Calculated properties

NH2* on β-Ga2O3(010) fluorinated with 2.9 on-top and 8.7 bridging F per nm², 0.73 intact molecules per nm² by ωB97M-V//r2SCAN+rVV10 (remark: not checked against measurements; the surface is metastable, as it has a lower form) -> adsorption energy (negative if bound) -1.72 eV
F-exchanged Si(111):Cl (one Cl per top Si atom) with 0.9 Cl per nm² converted to F, 1.15 nm^2 surface supercell by r2SCAN+rVV10 (remark: from a provisional projection) -> avg. ICOHP (Si–Si back bonds, intact), before modification, surface Si binding 1 added F -5.52 eV, ICOHP_avg,after of retained Si–Si back bonds for surface Si coordinated by 1 added F -5.65 eV
a single Ir adatom at an A step (with a square microfacet) of Ru(0001) by transition-state theory on RPBE with PBEsol's prefactor (remark: the same calculation in r2SCAN+rVV10 missed its lab check on barriers) -> edge-diffusion jump rate per path along the base of the step at 25 °C 6.8e-07 s⁻¹, edge-diffusion jump rate per path along the base of the step at 100 °C 0.0041 s⁻¹, edge-diffusion jump rate per path along the base of the step at 250 °C 83 s⁻¹, edge-diffusion jump rate per path along the base of the step at 400 °C 20000 s⁻¹
the reaction SiBr2(CH3)2* → SiBr2CH3* + CH3* on Mo(110) by RPBE//rev-vdW-DF2 (remark: not checked against measurements) -> Δ_rE for separately adsorbed species 0.34 eV
GeO2 (amorphous), reaction Ge-O + H2 → Ge-H + H-O of one molecule with one Ge-O bond, in the reactant complex for cleavage of one typical Ge–O bond (length 1.76 Å, Ge–O–Ge angle 126°, Ge center bound to 4 O, departing O to 2 Ge) by r2SCAN+rVV10 (remark: a learned potential made the glass) -> Ge–O distance for the scissile bond (attacked to departing atom) 1.76 Å, r(Ge_attacked–H_mol) for the molecule's attacking atom 4.42 Å, distance between the attacking H of the molecule and the transferred H 0.75 Å, separation between the departing oxygen and the hydrogen being transferred 3.86 Å
adlayer of NH on the Al-terminated (100) surface of NiAl, cell cross-section 1.0 nm^2 by rev-vdW-DF2 (remark: not checked against measurements) -> integral formation energy per adsorbate at 1.0 nm⁻², NH3(g)/H2(g) references -0.92 eV
gaseous CH3SiHOSiH(CH3)2 by ωB97M-V//ωB97X-D3(BJ) (remark: not checked against measurements) -> AEA 1.25 eV
wurtzite-structure AlN containing 4.17 at.% strontium and 4.17 at.% hafnium relative to total cations, fully relaxed Al44Sr2Hf2N48 supercell, one special quasi-random structure by DFT-r2SCAN (remark: the same calculation in r2SCAN+rVV10 missed its lab check) -> square of the thickness-mode electromechanical coupling factor k_t 7.9 %
rutile TiO2 with 2 Ti replaced by La and 1 oxygen vacancy in a supercell of 8 formula units, most stable ordering in the search, (110) layer under -2% equibiaxial strain, P1 phase, a ≤ b along the ideal rutile axes by r2SCAN+rVV10 (remark: not checked against measurements; the rutile cell is probably only metastable; the rutile cell is partly reconstructed; for one orientation of the dopants; undoped rutile TiO2 comes out much too soft; includes local shifts around the defects) -> polar displacement parallel to a averaged over titanium sites 0.035 Å, site-averaged Ti polar displacement δ_b 0.023 Å, c component of the average Ti polar displacement 0.034 Å, formal-charge ionic polarization 6.3 μC/cm²
β-Si3N4(0001) surface with 6.0 NH2/nm² and 6.0 NH/nm², reaction N-Zr(C5H5)(NMe2)2* + NH3 → N-Zr(C5H5)(NH2)(NMe2)* + HNMe2 (co-reactant's ligand exchange; following N-H* + ZrCp(NMe2)3 → N-Zr(C5H5)(NMe2)2* + HNMe2; the grafted Zr is bonded to one NH of the surface), periodic surface cell, 1.50 nm² by HSE06-D3(BJ)//r2SCAN+rVV10 (remark: r2SCAN+rVV10 missed its lab check on barriers) -> forward reaction barrier from the adsorbed state 0.77 eV, ΔE_TS with reactants at infinite separation as reference 0.45 eV, energy barrier of the reverse surface reaction, from adsorbed products 0.35 eV, overall activation energy, largest rise from any state to a later one, with desorption included 0.77 eV
wurtzite-structure AlN containing 25 at.% magnesium and 12.5 at.% tantalum relative to total cations, (0001) film, 0% biaxial strain, Al30Mg12Ta6N48 SQS cell, homogeneous polarization switching via the h-BN-like structure by DFT-r2SCAN (remark: not checked against measurements) -> ferroelectric switching energy barrier 235.1 meV per formula unit, E_reversed − E_initial (dopants fixed in place) -0.4 meV per formula unit, spontaneous polarization P_s (half the switched charge along c) 122.4 μC/cm²
4L-WSe2 (AbA/CaC/AcA/CaC), stacking notation starts at the bottom, capitals mark anions by r2SCAN+rVV10 (remark: not checked against measurements) -> mean electrostatic potential at the atomic positions in layer 2 referenced to that in layer 1 (bottom layer counted first) 54.5 mV, areal density of electrons transferred upward from layer 1 to layer 2 -1.52 ×10¹² cm⁻², mean electrostatic potential at the atomic positions in layer 3 referenced to that in layer 2 (bottom layer counted first) 0.4 mV, areal density of electrons transferred upward from layer 2 to layer 3 0.01 ×10¹² cm⁻², mean electrostatic potential at the atomic positions in layer 4 referenced to that in layer 3 (bottom layer counted first) -7.2 mV, areal density of electrons transferred upward from layer 3 to layer 4 0.09 ×10¹² cm⁻²
bare (111)-oriented iridium surface, surface Ir atom (bonded to 2 H and 9 Ir; 0.1 Å above the adsorbate-free surface's top heavy atom) beside reacted H2 (split into 2 × H (on Ir)), coverage 0.98 × 10¹⁴ cm⁻² by r2SCAN on r2SCAN+rVV10 geometries (remark: other products may be lower) -> net Bader charge of the iridium atom in the ground state 0.01 e, net Bader charge of the core-ionized iridium atom, core-hole charge included -0.14 e
amorphous oxide of In and Zn in the atomic ratio 1:1, In atom (neighbours O at 2.01, 2.08, 2.27 and 2.28 Å; H at 1.87 Å; nearest metal Zn at 2.99 Å; 1.87 Å from the defect) at an O vacancy holding one H (charge +1; as H on metal; the missing O was bonded to 4 In; nearest metals In at 2.1 Å, In at 2.2 Å, In at 2.2 Å, In at 2.4 Å and Zn at 3.5 Å) by LAK on r2SCAN geometries (remark: such values missed their lab check, which had only other elements; a learned potential made the glass; the sign means little, as η is near 1) -> ¹¹⁵In quadrupole coupling C_Q (eQV_zz/h) -236 MHz, quadrupolar asymmetry parameter η_Q 0.93
CH2NH on N-terminated ε-TaN(10-11) by RPBE//rev-vdW-DF2 (remark: the same calculation in rev-vdW-DF2 missed its lab check) -> adsorption energy E_ads (negative = bound) -2.44 eV, formation energy relative to CH4(g), NH3(g) and H2(g) 0.02 eV
LuSi (Cmcm, #63), r2SCAN cell and atomic positions, with b > a > c by r2SCAN with spin–orbit coupling + Boltzmann transport with a constant mean free path (remark: the same calculation in r2SCAN missed its lab check; so anisotropic that a polycrystal's value can lie far from the mean) -> Hall carrier density at 295 K from the absolute value of the average Hall coefficient 8.85 ×10²² cm⁻³, ratio of Hall mobility to mean free path (in nm) at 295 K 0.442 cm²/Vs
the gas-phase reaction [GaMe2(OiPr)]2 → 2 GaMe2(OiPr) by a collision-limit estimate on ωB97M(2)//PBE0-D3(BJ) (remark: not checked against measurements) -> upper-limit estimate of log10(k_∞ / s⁻¹) at T = 200 °C -0.1, upper-limit estimate of log10(k_∞ / s⁻¹) at T = 300 °C 3.5, upper-limit estimate of log10(k_∞ / s⁻¹) at T = 400 °C 6.1
(100)-oriented Si0.5Ge0.5 with a bare surface (tilted dimers, p(2×2) superstructure), F atom (bonded to C; one of 6 alike) of intact adsorbed hexafluoroacetylacetone (enol), coverage 0.82 × 10¹⁴ cm⁻² by HSE06 ΔSCF on r2SCAN+rVV10 geometries (remark: not checked against measurements; one random arrangement of the alloy) -> core-level shift (CLS) of F 1s with respect to F bound to C and 1.34 Å from its heavy neighbour in the free hexafluoroacetylacetone molecule -1.56 eV
Cu substituting for Co at the coincidence interface of Si-terminated CoSi2(111) with Ti(0001), one solute atom per 0.86 nm², matched at 7:12 surface cells, rotated by 10.9°, Ti strained by -2.2% and -2.2% by RPBE (remark: not checked against measurements; an idealized interface, with no sites tried inside the Ti; the partner has distorted; the interface was relaxed in a higher electronic state) -> solute segregation energy to the energetically preferred site from a substitutional site in bulk CoSi2 (negative if bound) -0.05 eV
the gas-phase dissociative ionization e⁻ + MoH2 → MoH⁺ + H + 2 e⁻ by B2GP-PLYP-D3(BJ)//ωB97X-D3(BJ) (remark: not checked against measurements) -> thermodynamic threshold (T = 0 K) 9.90 eV
B2 ScRh (Pm-3m), r2SCAN structure by LAK -> ρ₀λ figure of merit in the constant-mean-free-path approximation 19.4 ×10⁻¹⁶ Ω m²
Sn on S's site in free-standing monolayer 1T-SnS2 by r2SCAN+rVV10 (remark: such values missed their lab check) -> (0/-) charge transition level above the VBM 2.12 eV, (0/-) charge transition level below the CBM -0.17 eV, CTL (0/-1) w.r.t. vacuum -4.99 eV, (-/2-) charge transition level above the VBM 2.60 eV, (-/2-) charge transition level below the CBM -0.65 eV, CTL (-1/-2) w.r.t. vacuum -4.51 eV
surface-hydroxylated (0001) α-Al2O3 (areal density of bridging OH = 15.3 nm⁻²), surface O atom (bonded to H and 2 Al, and to Ta of the adsorbate; donating 2 H bonds to O; level with the adsorbate-free surface's top heavy atom; O-Al 1.92 to 2.00 Å, O-adsorbate Ta 2.21 Å) beside the adsorbed product of the step O-H* + TaCl5 → O-TaCl4* + HCl, coverage 0.73 × 10¹⁴ cm⁻² by r2SCAN on r2SCAN+rVV10 geometries (remark: the product may have lower forms) -> net Bader charge of the oxygen atom in the ground state -1.46 e, net Bader charge of the core-ionized oxygen atom, core-hole charge included -0.93 e
NbC (Fm-3m, #225), vacancy-assisted Ru migration, substitutional on the C site, paired with V_C by PBEsol on r2SCAN geometries (remark: not checked against measurements; the ideal crystal is unstable in this method) -> impurity–vacancy binding energy (positive if attractive) 0.04 eV